transition-state theory on HSE06-D3(BJ)//r²SCAN+rVV10 predicts that the reaction O-H* + acetone → O-(acetone·H)* on a-SiO2 with a surface OH coverage of 4.1 per nm² (1.45 nm² supercell, gas pressure 10 Pa) (remark: r2SCAN+rVV10 missed its lab check on sticking probabilities; one patch of a glass that a learned potential made; the product can fall back, so it assumes a further step that takes 1 s; the slab has a lower form) has a log10 of net reaction events per site per second at 150 °C, disregarding competing reactions of -9.6, a log10 of net reaction events per site per second at 250 °C, disregarding competing reactions of -10.3, a log10 of net reaction events per site per second at 350 °C, disregarding competing reactions of -11.0 and a log10 of net reaction events per site per second at 450 °C, disregarding competing reactions of -11.4. transition-state theory on r²SCAN+rVV10 gives the reaction Ru(tmm)(CO)3 → C7H5O3Ru* + H* (by C-H scission; Ru(tmm)(CO)3 = tricarbonyl(trimethylenemethane)ruthenium) at a full inhibitor layer of pyridine (bound by pyridine → C5H4N* + ½ H2; 4.7 per nm²) on bare W(110) (1.48 nm² cell, gas at 10 Pa) (remark: not checked against measurements; assumes that the H is carried off; from a constrained structure, not a true saddle; the inhibitors move aside, over an unknown barrier; the top may be a constrained point on the way into the layer; with estimated vibrations) a log10 of net reaction events per site per second at 150 °C, disregarding competing reactions of -25.9, a log10 of net reaction events per site per second at 250 °C, disregarding competing reactions of -21.6 and a log10 of net reaction events per site per second at 350 °C, disregarding competing reactions of -18.6. transition-state theory on HSE06-D3(BJ)//r²SCAN+rVV10 predicts that the reaction GeH4 → GeH3* + H* on bare Si0.5Ge0.5(100) in the p(2×2) buckled-dimer reconstruction (1.22 nm² supercell, gas pressure 10 Pa) (remark: r2SCAN+rVV10 missed its lab check on sticking probabilities; a by-product's leaving isn't counted; a lower path may exist; one random arrangement of the alloy; the product can fall back, so it assumes a further step that takes 1 s) has a log10 of net reaction events per site per second at 150 °C, disregarding competing reactions of 2.3, a log10 of net reaction events per site per second at 250 °C, disregarding competing reactions of 2.1, a log10 of net reaction events per site per second at 350 °C, disregarding competing reactions of 2.1 and a log10 of net reaction events per site per second at 450 °C, disregarding competing reactions of 1.5. transition-state theory on optB88-vdW//r²SCAN+rVV10 gives the reaction MoOF4 → MoOF3* + F* at a full inhibitor layer of acetylacetone (enol) (bound by Hacac + OH* → C5H7O2* + H2O; 3.6 per nm²), less one molecule per cell, on a-Al2O3 with a surface OH coverage of 7.2 per nm² (1.11 nm² supercell, gas pressure 10 Pa) (remark: not checked against measurements; from a constrained structure, not a true saddle; in the adsorbed product the ligand only bridges to the surface; one patch of a glass that a learned potential made; the product can fall back, so it assumes a further step that takes 1 s; the slab has a lower form; the true top may be higher; with estimated vibrations) a log10 of net reaction events per site per second at 250 °C, disregarding competing reactions of 0.5, a log10 of net reaction events per site per second at 400 °C, disregarding competing reactions of -2.8 and a log10 of net reaction events per site per second at 550 °C, disregarding competing reactions of -4.8. transition-state theory on r²SCAN+rVV10 predicts that the reaction Mo(NtBu)2(NMe2)2 → Mo(NtBu)2(NMe2)* + NMe2* (Mo(NtBu)2(NMe2)2 = bis(tert-butylimido)bis(dimethylamido)molybdenum) at a full inhibitor layer of aniline (bound by aniline → C6H6N* + ½ H2; 2.6 per nm²) on bare Mo(110) (1.54 nm² cell, gas at 10 Pa) (remark: not checked against measurements; from a constrained structure, not a true saddle; the final products' energy is unknown; with estimated vibrations) has a log10 of net reaction events per site per second at 150 °C, disregarding competing reactions of -37.2, a log10 of net reaction events per site per second at 250 °C, disregarding competing reactions of -31.5 and a log10 of net reaction events per site per second at 350 °C, disregarding competing reactions of -27.6. transition-state theory on rev-vdW-DF2//r²SCAN+rVV10 gives the reaction [C5H4N]* + Hf(OtBu)4 → OtBu* + [C5H4N]Hf(OtBu)3* (Hf(OtBu)4 = tetrakis(tert-butoxo)hafnium) at a full inhibitor layer of pyridine (bound by pyridine → C5H4N* + ½ H2; 4.7 per nm²) on bare Cu(111) (1.48 nm² cell, gas at 10 Pa) (remark: not checked against measurements; a surface atom is drawn up, over an unknown barrier; from a constrained structure, not a true saddle; the final products' energy is unknown; with estimated vibrations) a log10 of net reaction events per site per second at 150 °C, disregarding competing reactions of -51.9, a log10 of net reaction events per site per second at 250 °C, disregarding competing reactions of -42.9 and a log10 of net reaction events per site per second at 350 °C, disregarding competing reactions of -36.7. transition-state theory on optB88-vdW//r²SCAN+rVV10 gives the reaction O-H* + Mo(NMe2)4 → O-Mo(NMe2)3* + HNMe2 (Mo(NMe2)4 = tetrakis(dimethylamido)molybdenum) on OH/NH-covered β-Si3N4(0001), with 6.0 OH nm⁻² and 6.0 NH nm⁻² (1.50 nm² supercell, gas pressure 10 Pa) (remark: r2SCAN+rVV10 missed its lab check on sticking probabilities; from a constrained structure, not a true saddle; the slab has a lower form; with estimated vibrations) a log10 of net reaction events per site per second at 150 °C, disregarding competing reactions of 1.4, a log10 of net reaction events per site per second at 250 °C, disregarding competing reactions of 0.4, a log10 of net reaction events per site per second at 350 °C, disregarding competing reactions of -0.3 and a log10 of net reaction events per site per second at 450 °C, disregarding competing reactions of -0.8. transition-state theory on r²SCAN+rVV10 gives the reaction Hf(NMe2)4 → C8H23HfN4* + H* (by C-H scission; Hf(NMe2)4 = tetrakis(dimethylamido)hafnium) at a full inhibitor layer of methoxytrimethylsilane (bound by SiMe3(OMe) → SiC4H11O* + ½ H2; 2.5 per nm²), less one molecule per cell, on bare Ru(0001) (1.57 nm² cell, gas at 10 Pa) (remark: not checked against measurements; a higher saddle may lie on the way; an unconfirmed saddle; assumes that the H is carried off; no path to this product was searched; the inhibitors move aside, over an unknown barrier; with estimated vibrations) a log10 of net reaction events per site per second at 150 °C, disregarding competing reactions of 4.1, a log10 of net reaction events per site per second at 250 °C, disregarding competing reactions of 4.1 and a log10 of net reaction events per site per second at 350 °C, disregarding competing reactions of 4.0. transition-state theory on r²SCAN+rVV10 gives the reaction [C2F3O2]* + Hf(NMe2)4 → NMe2* + [C2F3O2]Hf(NMe2)3* (Hf(NMe2)4 = tetrakis(dimethylamido)hafnium) at a full inhibitor layer of CF3COOH (bound by CF3COOH + OH* → C2O2F3* + H2O; 4.2 per nm²), less one molecule per cell, on amorphous HfO2 with 6.7 OH per nm² (1.19 nm² cell, gas at 10 Pa) (remark: not checked against measurements; from a constrained structure, not a true saddle; in the adsorbed product the ligand only bridges to the surface; one patch of a glass that a learned potential made; the constraint may raise the top; the product can fall back, so it assumes a further step that takes 1 s; with estimated vibrations) a log10 of net reaction events per site per second at 150 °C, disregarding competing reactions of -14.9, a log10 of net reaction events per site per second at 250 °C, disregarding competing reactions of -16.0 and a log10 of net reaction events per site per second at 350 °C, disregarding competing reactions of -16.8. transition-state theory on HSE06-D3(BJ)//r²SCAN+rVV10 predicts that the reaction C2H3O2* + H2 → AcOH + H* at a full inhibitor layer of acetic acid (bound by AcOH + OH* → C2H3O2* + H2O; 4.1 per nm²) on a-TiO2 with a surface OH coverage of 4.1 per nm² (1.46 nm² supercell, gas pressure 10 Pa) (remark: r2SCAN+rVV10 missed its lab check on layers' densities and losses; a higher saddle may lie on the way; one patch of a glass that a learned potential made; the loss may only thin the layer) has a log10 of net reaction events per site per second at 150 °C, disregarding competing reactions of -17.7, a log10 of net reaction events per site per second at 250 °C, disregarding competing reactions of -12.8, a log10 of net reaction events per site per second at 350 °C, disregarding competing reactions of -9.7 and a log10 of net reaction events per site per second at 450 °C, disregarding competing reactions of -7.6. transition-state theory on r²SCAN+rVV10 gives the reaction Ru(tmm)(CO)3 → C7H5O3Ru* + H* (by C-H scission; Ru(tmm)(CO)3 = tricarbonyl(trimethylenemethane)ruthenium) at a full inhibitor layer of acetylacetone (enol) (bound by Hacac → C5H7O2* + ½ H2; 2.7 per nm²), less one molecule per cell, on clean Co(0001) (1.47 nm² supercell, gas pressure 10 Pa) (remark: not checked against measurements; an unconfirmed saddle; assumes that the H is carried off; no path to this product was searched; the inhibitors move aside, over an unknown barrier; with estimated vibrations) a log10 of net reaction events per site per second at 150 °C, disregarding competing reactions of 4.2, a log10 of net reaction events per site per second at 250 °C, disregarding competing reactions of 4.2 and a log10 of net reaction events per site per second at 350 °C, disregarding competing reactions of 4.1. transition-state theory on rev-vdW-DF2//r²SCAN+rVV10 gives the reaction [C2H3O2]* + Hf(NMe2)4 → NMe2* + [C2H3O2]Hf(NMe2)3 (Hf(NMe2)4 = tetrakis(dimethylamido)hafnium) at a full inhibitor layer of acetic acid (bound by AcOH + OH* → C2H3O2* + H2O; 3.4 per nm²) on amorphous WO3, OH coverage 4.1 nm⁻² (native WOx model) (1.46 nm² supercell, gas pressure 10 Pa) (remark: not checked against measurements; from a constrained structure, not a true saddle; may be too low, as electrons probably enter the slab's coarsely sampled conduction band; one patch of a glass that a learned potential made; with estimated vibrations) a log10 of net reaction events per site per second at 150 °C, disregarding competing reactions of -16.1, a log10 of net reaction events per site per second at 250 °C, disregarding competing reactions of -14.1 and a log10 of net reaction events per site per second at 350 °C, disregarding competing reactions of -12.7. transition-state theory on r²SCAN+rVV10 predicts that the reaction [CHO2]* + Ru(tmm)(CO)3 → [CHO2]Ru(tmm)(CO)2* + CO (Ru(tmm)(CO)3 = tricarbonyl(trimethylenemethane)ruthenium) at a full inhibitor layer of HCOOH (bound by HCOOH → CHO2* + ½ H2; 5.6 per nm²) on bare TiN(100) (1.78 nm² cell, gas at 10 Pa) (remark: not checked against measurements; from a constrained structure, not a true saddle; with estimated vibrations) has a log10 of net reaction events per site per second at 150 °C, disregarding competing reactions of -22.6, a log10 of net reaction events per site per second at 250 °C, disregarding competing reactions of -18.4 and a log10 of net reaction events per site per second at 350 °C, disregarding competing reactions of -15.5.